DFT results

barium ruthenium oxide (BaRu2O6) [Pbam], (100) surface plane, 9.0 Å thick layer | HSE06 (remark: doubtful: it includes the strain energy of another functional's geometry) | surface energy σ 0.63 J m⁻²
Zr-Ti-Mn compound ZrTi4Mn [C2/m] | SevenNet-l3i5 (machine-learned potential) (remark: doubtful: it relaxed to a cell whose proportions differ from the given one's by over 8%) | ΔEf -0.08 eV/atom
VMoSb4 [Cm], Bi substituting for Sb (next to 2 Mo, 3 Sb and 1 V), 1 in 24 | N12 | substitution energy E_sub 0.84 eV
KHfO3 [C2/m] | HSE06 | GH 48.90 GPa | VRH Young's modulus 128.1 GPa | VRH Poisson's ratio 0.309 | longitudinal sound velocity vl (polycrystalline) 5.354 km/s | S-wave velocity of the polycrystalline material 2.812 km/s | Debye temperature from elastic wave velocities 386.1 K
Al2PAs [I-42d] | PBEsol | ΔEf -0.50 eV/atom
Ca-Y-Al compound Ca2YAl9 [R-3m], neutral Ca on the Al site (CaAl) (site 2 of 3), 48 atoms per supercell, pure elements as reference | PET-OMat-S (machine-learned potential) | formation energy 0.80 eV
lanthanum lutetium scandium oxide (La4LuScO9) [Cm], substitutional N impurity at the O site (NO) (site 1 of 9), substituted fraction x = 1/18 | HSE06 | substitution energy E_sub 5.28 eV
rubidium cadmium nickel fluoride (Rb2CdNiF6) [Fm-3m] | HSE06 (remark: not the ground state) | calculated largest eigenvalue gap in the neighborhood of the Fermi level 5.402 eV | calculated gap between the highest occupied and lowest unoccupied levels 5.402 eV | highest spin moment of any atom 1.798 Bohr magnetons
hafnium zirconium vanadium nitride (HfZr3V2N6) [P-1] | HSE06 | electronic density of states near the Fermi level (within about 0.4 eV) 0.332 states/eV per atom
YSc2Te4, (001) film, about 13 Å thick (on the ordered crystal's own axes), with Se for the outermost Te | HSE06 | calculated VBM–CBM gap 0.00 eV
Pt-Cu compound PtCu2 [I4_1/amd], (001) surface plane, 16.7 Å thick layer | r2SCAN | surface energy σ 1.88 J m⁻²
NiAu6Cu5 [Immm], (001) surface, 6.0 Å film | HSE03 | workfunction 4.79 eV
Cu-Al compound Cu11Al [P-62m] | SevenNet-0 (machine-learned potential) | softest optical mode frequency at q = 0 (negative if unstable) 72.64 cm^-1
CdZnSSe [R3m] | r2SCAN | cell length a 4.051 Å | lattice parameter c 80.97 Å
Cr3Si-type V3Ni, substitutional Cd impurity at the Ni site (Cd_{Ni}), substituted fraction x = 1/8 | HSE06 | substitution energy E_sub 2.49 eV
Sr-Rh-Sn compound SrRh2Sn2 [I4/mmm] | PBEsol+SOC | calculated VBM–CBM gap 0.00 eV
KGeTe3 [P-1] | LDA | ΔEf -0.39 eV/atom
La-Rh-Sn compound LaRhSn2 [Cmcm] | rev-vdW-DF2 | electronic density of states near the Fermi level (within about 0.2 eV) 0.469 states/eV per atom
Th2Ge [I4/mcm] | r2SCAN | cell length a 7.429 Å | lattice parameter c 6.084 Å | density 10.62 g/cm³ | average nearest-neighbor distance 3.126 Å | smallest interatomic separation 3.042 Å [experiment: a = 7.412, c = 6.08 Å (x-ray diffraction)]
V4Pd [Fmmm], (100) surface, 10.7 Å film | PBEsol | calculated VBM–CBM gap 0.00 eV
Ca-Pd-Au compound Ca6PdAu5 [Cmmm], (010) surface plane, 7.5 Å thick layer | PBEsol | surface energy σ 0.71 J m⁻²
La8Si5As [I-4], neutral B in an interstitial position (B_{i}), 28 atoms per supercell, pure elements as reference | HSE06 (remark: doubtful: it includes the strain energy of another functional's geometry) | formation energy 0.72 eV
barium uranium silver sulfide (Ba3UAgS6) [R-3c], substitutional Ta impurity at the U site (TaU), substituted fraction x = 1/4 | PBEsol+SOC (remark: doubtful: the moment doesn't fit the electron count, so bands are partly filled on this k-mesh) | total spin magnetic moment of the cell 2.231 Bohr magnetons | highest spin moment of any atom 0.863 Bohr magnetons | maximum absolute local orbital moment 1.138 Bohr magnetons
Mg3Nb2O7F [Cm], intermediate pair configuration | PBEsol | cell length a 12.30 Å | unit-cell parameter b 5.900 Å | lattice parameter c 10.34 Å | shortest F–F distance 4.488 Å